[HSEsol] TmAgTe2 (#113) (remark: 4f levels left out): calculated band gap = 1.40 eV
[r2SCAN] YPt2In (#194): crystal density = 12.22 g/cm³, E_hull (compound itself excluded from the hull) = -42 meV per atom, cohesive energy = 5.54 eV per atom, DOS at the Fermi level = 0.56 per eV per atom
[r²SCANh] La2TiH2O4 (#42): net magnetic moment μ = 0.00 Bohr magnetons per atom
[r²SCAN+rVV10] RuPSe (#14): net magnetic moment μ = 0.00 Bohr magnetons per atom